Simulation summary

r2SCAN run on tetragonal ScPt₆Zn [P4/mmm], Ga_Zn center, 1 in 4 finished: energy of substitution = -0.39 eV
HSE06 run on rhombohedral Mg₃Zn₄Se₇ [R3m], Bi_Se center (site 7 of 7), 1 in 21 finished: energy of substitution = 4.02 eV
MACE-MPA-0 (machine-learned potential) run on cubic La₆Pd₁₃Zn₄ [Im3̄m], Co_Pd center (6-fold site), 1 in 26 finished: energy of substitution = 1.40 eV
MACE-MPA-0 (machine-learned potential) run on hexagonal SrAuSi [P6̄m2], Pb_Si center, 1 in 8 finished: energy of substitution = 0.44 eV
PET-MAD-S 1.6 (machine-learned potential) run on monoclinic Ba₂BiTaO₆, Mg_Bi center, 1 in 4 finished: energy of substitution = -3.23 eV
PET-OMat-S (machine-learned potential) run on PtNiCu2 [I4/mmm], Zn substituting for Ni, 1 in 8 finished: energy of substitution = -0.88 eV
HSE06 run on orthorhombic In₅P₂AsSb₂ [F222], Zn_In center (next to 4 Sb), 1 in 15 (remark: doubtful: it includes the strain energy of another functional's geometry) finished: energy of substitution = 0.46 eV
SevenNet-0 (machine-learned potential) run on trigonal WMo₂S₅Te [P3m1], Se_Te center, 1 in 7 (remark: doubtful: it includes the strain energy of another functional's geometry) finished: energy of substitution = -1.11 eV